Calculated properties

Within optB86b-vdW, the (110) surface of chalcopyrite silver indium selenide in I-42d (film thickness 13.1 Å) is found to have an ionization energy of 5.69 eV.